Calculated properties

* (100)-oriented Ag1 Ge2 Mg1 Ni2 surface (No. 31), 4.0 Å film: DFT-PBE surface formation energy 1.0 J/m^2
* (001)-oriented Fe2 Mn1 surface (No. 139), 15.9 Å film: MEAM (force field) surface formation energy 2.3 J/m^2
* (010)-oriented ordered Zr₀.₅Ti₀.₅Si₂ surface (No. 38), 3.6 Å film: DFT (LDA) (remark: doubtful: it includes the strain energy of another functional's geometry) surface formation energy 2.4 J/m^2
* (112̄0)-oriented ilmenite-type zinc metatitanate surface (No. 148), 10.1 Å film: DFT-PBE (remark: doubtful: it includes the strain energy of another functional's geometry) surface formation energy 1.0 J/m^2
* Ta₂Si (ditantalum silicide) (No. 140), (101) slab, 9.7 Å film: DFT-PBE (remark: doubtful: it includes the strain energy of another functional's geometry) surface formation energy 2.6 J/m^2
* zinc-blende AlAs (F-43m), (110) surface, 6.0 Å film: WC (remark: doubtful: it includes the strain energy of another functional's geometry) surface formation energy 0.9 J/m^2
* (112̄0)-oriented C2 Si1 V1 surface (No. 156), 4.7 Å film: DFT (LDA) (remark: doubtful: it includes the strain energy of another functional's geometry) surface formation energy 2.6 J/m^2
* In2GaSb2As (Imm2), (010) surface, 13.3 Å film: r²SCAN+D4 (remark: doubtful: it includes the strain energy of another functional's geometry) surface formation energy 0.6 J/m^2
* (110)-oriented Heusler Co₂FeSi surface, 7.8 Å film: DFT-PBE (remark: doubtful: it includes the strain energy of another functional's geometry) surface formation energy 1.9 J/m^2
* monoclinic ZrO2 (P21/c), (001) surface, 7.8 Å film: rigid-ion Morse (force field) surface formation energy 2.5 J/m^2 [experiment: ZrO2 (monoclinic, P21/c): mean surface energy = 2.9 J/m² (surface enthalpy, hydrated surface, averaged over facets, calorimetry on nanoparticles)]
* (110)-oriented Al2 Co1 Ru1 surface (No. 123), 8.2 Å film: DFT (LDA) (remark: doubtful: it includes the strain energy of another functional's geometry) surface formation energy 2.6 J/m^2
* NbAs (niobium monoarsenide) (No. 109), (100) slab, 5.2 Å film: DFT-PBE (remark: doubtful: it includes the strain energy of another functional's geometry) surface formation energy 2.2 J/m^2